First-principles data

formula & symmetry & case & method & remark & formation energy [eV per atom] & measured \\
\hline
Sn$_3$In$_3$Ag$_4$ & P3m1 & - & LDA & doubtful: it includes the strain energy of another functional's geometry & -0.01 & - \\
B$_2$Al$_4$As$_5$P & P3m1 & - & WC & - & -0.14 & - \\
ZrScN & P$\bar{6}$m2 & - & SCAN & doubtful: it includes the strain energy of another functional's geometry & -1.42 & - \\
Zr4TiN5 & R-3m & - & rMS-RPBEl & - & -1.61 & - \\
Ni$_4$NbHf$_2$Ge$_4$ & Immm & - & AM05 & doubtful: it includes the strain energy of another functional's geometry & -0.65 & - \\
PtPu & R$\bar{3}$m & - & LDA & not the ground state; doubtful: it includes the strain energy of another functional's geometry & -0.48 & - \\
Pb$_5$SnSeTe$_5$ & Pm & - & PET-OMat-S (machine-learned potential) & - & -0.41 & - \\
Ga$_2$Cu$_3$Ni$_3$ & Pmmm & - & optB86b-vdW & doubtful: it includes the strain energy of another functional's geometry & -0.24 & - \\
AlAg$_2$Ti & P4/mmm & - & r²SCAN & - & -0.03 & - \\
InB$_3$P$_3$As & Cm & - & PBEsol & - & 0.10 & - \\
Ga$_5$In$_3$As$_8$ & R3m & R3m chemical order, 12% hetero-pairs & mBEEF & doubtful: it includes the strain energy of another functional's geometry & -0.36 & - \\
CsKLaBiSe4 & P2/m & - & PBEsol+D3(BJ) & doubtful: it includes the strain energy of another functional's geometry & -1.37 & - \\
NaCrSe2 & P-3m1 & - & PET-OMat-S (machine-learned potential) & - & -0.81 & - \\
Mg$_2$NbZr$_3$C$_2$ & P3m1 & - & LAK & doubtful: it includes the strain energy of another functional's geometry & -0.46 & - \\
Al$_3$In$_2$As$_3$P$_2$ & Imm2 & - & OFR2 & doubtful: it includes the strain energy of another functional's geometry & -0.46 & - \\
Al$_6$PtCo$_5$ & Cmmm & - & SCAN+rVV10 & doubtful: it includes the strain energy of another functional's geometry & -0.79 & - \\
half-Heusler SnPtTi & - & - & HSE06 & - & -1.00 & - \\
Ge$_5$SSe$_4$ & I4/m & - & PBEsol & - & -0.26 & - \\
HfBa$_2$GeO$_6$ & P4/mmm & - & optB86b-vdW & - & -3.04 & - \\
Pb$_3$CGe$_2$ & P$\bar{4}$m2 & - & r²SCAN & - & 0.74 & - \\
Be$_4$ZnS$_2$Se$_3$ & I$\bar{4}$m2 & - & r²SCAN & - & -0.99 & - \\
Ga$_3$InP$_2$Sb$_2$ & Cmm2 & - & r²SCAN & - & -0.27 & - \\
Pt$_8$NbTa & Cmmm & - & r²SCAN & - & -0.37 & - \\
FeSi2 & P4/mmm & - & WC & - & -0.46 & formation enthalpy = -77.8 kJ/mol (tetragonal) \\